Within PBEsol ΔSCF on r2SCAN+rVV10 geometries, a surface Hf atom (bonded to 6 O; 0.8 Å below the adsorbate-free surface's top heavy atom) beside intact adsorbed AlMe2Cl on clean m-HfO2(001) (adsorbed at an areal density of 0.95/nm²) (remark: its lab check passed, but had no case like this; the surface is metastable, as it has a lower form; its calibration, in a metal, may not carry over; a bond of the surface opens; less sure for a transition metal in a compound) is found to have an E_B(Hf 4f7/2) (adsorbate-free surface E_vac = 0, calibrated to one experimental line) of 21.77 eV.